Simulation summary

Compound	System	Functional	Remark	Excess energy per surface area (mean of both faces, relative to the crystal and free HF at 0 K) [J/m²]	Energy relative to the bulk monoclinic (P21/c) phase and free HF at 0 K [meV per cation]
substrate-free HfO2 film with a thickness of 8 cation layers, cut parallel to the (011) plane of the polar Pca21 crystal	polar axis c, with 1 HF taken up on each face per 37 Å² cell	PBEsol on r2SCAN+rVV10 geometries	not checked against measurements; includes the effect of the field from its faces' net charge; it may have no barrier to the lower form; only metastable	0.701	263.1